Simulation summary

| Compound | Symmetry | Case | Functional | Remark | Result |
|---|---|---|---|---|---|
| TiSnO4 | I41/amd | on the lattice of HfSnO4 | HSE06 | - | ⟨d_NN⟩ 1.867 Å; ⟨d⟩ from the Ti site to its 8 NNs 2.640 Å |
| Sn3Si2 | Imm2 | -0.5% uniaxial strain along [010] | HSE12s | - | average volume per atom 28 Å³ per atom |
| BaSiP2O8 | C2/m | -3% strain along [010], no Poisson relaxation | r²SCAN | - | ⟨d_NN⟩ 1.642 Å; shortest Ba–neighbor distance in the first coordination shell 2.747 Å; longest Ba bond length in the first coordination shell 2.918 Å |
| BeO | Fm-3m | - | r2SCAN0 | doubtful: it includes the strain energy of another functional's geometry | energy difference ΔE with respect to the zincblende phase 493.6 meV atom⁻¹ |